DFT results

Task: estimate the harmonic transition-state theory on optB88-vdW//rev-vdW-DF2 result for the reaction SiI2* → SiI* + I* on Ru/Si-terminated CsCl-type RuSi(110) (remark: the same calculation in rev-vdW-DF2 missed its lab check on barriers).
Answer: log10 of the forward rate constant in s⁻¹ (200 °C) 11.2, log10 of the forward rate constant in s⁻¹ (300 °C) 11.4, log10 of the forward rate constant in s⁻¹ (400 °C) 11.4, log10 of the backward rate constant in s⁻¹ (300 °C, per site at unit coverages) 9.0 and log10 of the reaction probability per collision from the gas (300 °C) 0.0

Task: estimate the ωB97M-V/SMD//B3LYP-D4 with no outer waters result for Cd(C2H4NO2)(H2O)4⁺ (aq) (octahedral, singlet, ligand bound by 1 amine N and 1 carboxyl O; ligand, in any protonation state: glycinate).
Answer: Wiberg bond order from Cd to the ligand's carboxyl O 0.12, Wiberg bond order from Cd to the ligand's amine N 0.18, lowest Wiberg bond order from Cd to water 0.09 and highest Wiberg bond order from Cd to water 0.10

Q: What does scalar-relativistic Hartree-Fock give for a pair of neutral Cu atoms in vacuum (lowest electronic state found, relative to the separate atoms) (remark: not checked against measurements)?
A: The interaction energy (0.25 Å apart) is 8797.0 eV, the interaction energy (0.3 Å apart) is 5706.0 eV, the interaction energy (0.35 Å apart) is 3908.8 eV, the interaction energy (0.4 Å apart) is 2622.6 eV, the interaction energy (0.45 Å apart) is 1795.4 eV and the interaction energy (0.5 Å apart) is 1264.2 eV.

Task: estimate the HSE06 on r2SCAN geometries result for an O atom (bonded to 2 Ga and 2 Zn; 2.50 Å from the defect) at an O vacancy holding one H (charge -1; as H on metal; the missing O was bonded to 2 Ga and 2 Zn; nearest metals Ga at 1.8 Å, Ga at 2.2 Å, Zn at 2.4 Å, Zn at 2.6 Å and Zn at 2.9 Å) in amorphous phase of In-Ga-Zn-O with 1:3:6 cation stoichiometry (remark: such values missed their lab check; a learned potential made the glass; metals trap two of the electrons, and in HSE06 such forms are almost never as stable as charge +1).
Answer: quadrupole coupling C_Q of ¹⁷O 2.54 MHz

Task: estimate the r2SCAN with HSE06 band edges result for N_i in rutile GeO2 (P42/mnm, tetragonal) (in the growth that favours it most, with chemical potentials relative to the elements of -1.03 eV for N) (remark: a lower state may be missing; not checked against measurements).
Answer: formation energy with Fermi level at valence band top (charge +1) 5.75 eV, formation energy with Fermi level at valence band top (charge 0) 7.45 eV, formation energy with Fermi level at valence band top (charge -1) 10.50 eV and formation energy with Fermi level in mid gap 7.45 eV

Q: What does LC-ωPBE-D3(BJ)/SMD//B3LYP-D4 give for the aqueous cleavage of the Si-Si bond of SiH2(OH)-SiH2OH (a cluster model of silicon) by F⁻ (3 further explicit waters, etchant at 1 mol/L, an alternative to the lowest path found, associative path) (remark: this method missed its lab check)?
A: The Gibbs energy barrier at 25 °C (largest rise from the reactants or any minimum reached first) is 92.1 kJ/mol.

Q: What does r2SCAN+rVV10 give for Al grown pseudomorphically on clean TiN(111) with Ti termination?
A: The biaxial misfit strain (positive if stretched) (against its own fcc (111)) is 5.9 %.

Task: estimate the optB88-vdW//r2SCAN+rVV10 result for the reaction [C2H3O2]* + MoOCl4 → Cl* + [C2H3O2]MoOCl3 at a full inhibitor layer of acetic acid (bound by AcOH + OH* → C2H3O2* + H2O; 3.4 per nm²), less one molecule per cell, on amorphous SiO2 with 4.1 OH per 100 Å² of surface (1.45 nm² cell) (remark: not checked against measurements; one patch of a glass that a learned potential made; the slab has a lower form).
Answer: reaction energy (from the separated reactants to the adsorbed products) -0.80 eV and reaction energy (from the separated reactants to the separated products) 0.23 eV

Task: estimate the HSE06 on r2SCAN geometries result for a Ga atom (bonded to 4 O; 2.53 Å from the defect) at interstitial H (charge -1; as H on metal; nearest metals In at 1.8 Å, Zn at 1.9 Å, In at 2.3 Å, Ga at 2.5 Å and Zn at 3.4 Å) in amorphous phase of In-Ga-Zn-O with 5:1:3 cation stoichiometry (remark: such values missed their lab check; a learned potential made the glass; usually not the lowest form at this charge).
Answer: quadrupole coupling C_Q of ⁷¹Ga 12.6 MHz

Q: What does rev-vdW-DF2 give for SiCl3N(CH3)2* → SiCl2N(CH3)2* + Cl* on the Si-terminated NbSi2(10-12) surface (remark: not checked against measurements)?
A: The reaction energy (each species adsorbed separately) is -1.52 eV.

Task: estimate the scalar-relativistic LDA result for a free pair of neutral zinc and bromine atoms (lowest electronic state found, classical scattering by the repulsive part of the potential, by centre-of-mass energy) (remark: not checked against measurements).
Answer: momentum-transfer cross section (at 100 eV) 3.76 Å², momentum-transfer cross section (at 300 eV) 2.37 Å², momentum-transfer cross section (at 1000 eV) 1.34 Å² and momentum-transfer cross section (at 3000 eV) 0.691 Å²

Q: What does B3LYP-D4/C-PCM with 12 explicit outer waters give for [Fe(C2H3O3)(H2O)4]²⁺(aq) (octahedral, sextet, ligand bound by 1 alcohol O and 1 carboxyl O, protonated at carboxyl O; ligand, in any protonation state: glycolate)?
A: The mean bond length from Fe to the ligand's alcohol O is 1.933 Å, the mean bond length from Fe to the ligand's carboxyl O is 2.081 Å, the mean bond length from Fe to water is 2.059 Å, the number of hydrogen bonds donated to the outer waters is 9 and the number of hydrogen bonds accepted from the outer waters is 2.

Task: estimate the r2SCAN on HSE06 geometries result for the (Zn_Ga + Zn_Ga) complex in indium gallium zinc oxide (InGaZnO4) (P2/m, monoclinic) (Ga and Zn ordered in rows, charge 0, spin 1, about C2h symmetry, nucleus: In with 6 O at 2.16 to 2.21 Å, 3.27 Å from the atom with the most spin, mean of 2 alike).
Answer: quadrupole coupling eQVzz/h of ¹¹⁵In 173 MHz and net spin on the atom (in its Voronoi cell) -0.002 electrons

Task: estimate the HISS result for F_i in zinc-blende GeSi (F-43m, cubic) (an ordered alloy, net spin 0 μB at charge +1 and 1 μB at charge 0) (remark: the same atoms are lower as another defect; one charge is never the lowest (negative U); from an extrapolated curve; such barriers missed their lab check, and real ones can be far lower).
Answer: classical capture barrier from the configuration-coordinate curves (electron capture at charge +1) 0.00 eV, Marcus capture barrier (electron capture at charge +1) 0.00 eV and Marcus capture barrier (hole capture at charge 0) 0.51 eV

Task: estimate the r2SCAN+rVV10 result for monoclinic (P21/c) HfO2 with Zr on 75% of the cation sites, with the dopants filling adjacent cation planes in turn, normal to the polar phase's a axis (stress-free, Zr24Hf8O64 cell).
Answer: mean static permittivity (at fixed strain) 19.2, lowest principal static permittivity (at fixed strain) 15.6, middle principal static permittivity (at fixed strain) 20.1 and highest principal static permittivity (at fixed strain) 21.8

Task: estimate the PW6B95-D3(BJ)//ωB97X-D3(BJ) result for the gas-phase reaction CH3CH2SH + Si(NH2)(OSiH3)3 → NH3 + Si(OSiH3)3(SCH2CH3) (second reactant: a molecular model of an amino group on oxide; surface modeled: silicon oxynitride) (remark: not checked against measurements).
Answer: reaction enthalpy at 298 K 5.3 kJ/mol